Simulation summary

slab of Ge(111) whose top-layer atoms are each capped with one H, etch step Cl2(g) → Cl (on a further Ge) + Cl (on the site's neighbour Ge), with the surface's Ge-Ge and Ge-Ge parted, and Ge-H formed (the first reaction of Cl2 near the Ge-Ge back bond of (*Ge)3GeH), simulation box with 1.25 nm² in-plane area / rev-vdW-DF2//r2SCAN+rVV10 (remark: not checked against measurements) / adsorption energy before reaction (negative if bound): -0.33 eV / reaction energy (from the separated reactants to the product): -1.14 eV